DFT results

crystal & system & method & remark & quadrupole coupling C_Q of ¹⁷O [MHz] & field-gradient asymmetry η \\
\hline
amorphous form of InGaZnO$_4$ & O atom (bonded to 2 In and 1 Ga; 3.79 Å from the defect) at an O vacancy (charge +2; the missing O was bonded to 2 In and 1 Zn; nearest metals In at 1.9 Å, In at 2.3 Å, Zn at 2.4 Å, Ga at 3.4 Å and Ga at 3.5 Å) & r²SCAN & such values missed their lab check; a learned potential made the glass; includes a lasting rearrangement of the glass & 6.24 & 0.27 \\